Calculated properties

Formula  Space group  System  Functional  Result
Hf2ZrS3Se3  P3m1  at 1 GPa  HSE06+D3  lowest optical phonon at the zone centre (negative if imaginary) 17.62 cm⁻¹
Li2AuBr  No. 225  -  PET-MAD-S 1.6 (machine-learned potential)  lowest optical phonon at the zone centre (negative if imaginary) -34.69 cm⁻¹
PdNiTe4  P2/m  +6.75% shear strain between [001] and [010]  rVV10  lowest optical phonon at the zone centre (negative if imaginary) 59.94 cm⁻¹
Mn2As  No. 129  -  PET-OMat-S (machine-learned potential)  lowest optical phonon at the zone centre (negative if imaginary) 64.85 cm⁻¹
CsMgZnBO3Br2  R3  -  PBEsol  lowest optical phonon at the zone centre (negative if imaginary) 31.27 cm⁻¹; mean electronic relative permittivity 2.599; long-wavelength refractive index (mean over directions) 1.612; birefringence (extraordinary less ordinary index) 0.023
PbSi3C3Sn  No. 6  biaxially strained by +2% in the (001) plane, cell otherwise fixed  PBEsol  lowest optical phonon at the zone centre (negative if imaginary) 66.62 cm⁻¹
Sn4PbSi3  R3m  -  LDA  lowest optical phonon at the zone centre (negative if imaginary) 32.86 cm⁻¹
CdPbF6  No. 148  -1.5% (0001) biaxial strain  PBEsol  lowest optical phonon at the zone centre (negative if imaginary) 91.41 cm⁻¹
rock-salt InP  -  +0.5% (110) biaxial strain  PBEsol  lowest optical phonon at the zone centre (negative if imaginary) 162.0 cm⁻¹
Au2CuZn4  No. 166  -  PET-MAD-S 1.6 (machine-learned potential)  lowest optical phonon at the zone centre (negative if imaginary) 29.41 cm⁻¹
PbSe  P4/nmm  -  rVV10  lowest optical phonon at the zone centre (negative if imaginary) 46.28 cm⁻¹
YCuGa5  No. 123  -  PET-OMat-S (machine-learned potential)  lowest optical phonon at the zone centre (negative if imaginary) 64.60 cm⁻¹
CsO2F2  No. 12  -  AM05  lowest optical phonon at the zone centre (negative if imaginary) -43.84 cm⁻¹
AuCuAl  No. 40  -  EAM (force field)  lowest optical phonon at the zone centre (negative if imaginary) 67.30 cm⁻¹
CrB4  No. 71  +0.8% (001) biaxial strain  r2SCAN  lowest optical phonon at the zone centre (negative if imaginary) 362.6 cm⁻¹
B2PAs  No. 115  -1.5% (100) biaxial strain  PET-OMat-S (machine-learned potential)  lowest optical phonon at the zone centre (negative if imaginary) 253.0 cm⁻¹